Computed values

| crystal | system | theory | remark | activation barrier from the adsorbed reactant [eV] |
|---|---|---|---|---|
| reaction chd* → cyclo[CH2CHCHCHCHCH]* + H* on Ru(0001) precovered with 9.8 O per nm² | 1.02 nm² cell, chd: 1,3-cyclohexadiene | optB88-vdW//rev-vdW-DF2 | the same calculation in rev-vdW-DF2 missed its lab check on clean surfaces' barriers; the layer rearranges into a higher form than its reference, and a lower one may exist | 0.42 |
| bond scission of adsorbed CH₃CH₂CH₂CH₂ that gives CH₃CH₂CH₂CH* and H* on molybdenum (110) | - | rev-vdW-DF2 | this method missed its lab check | 0.61 |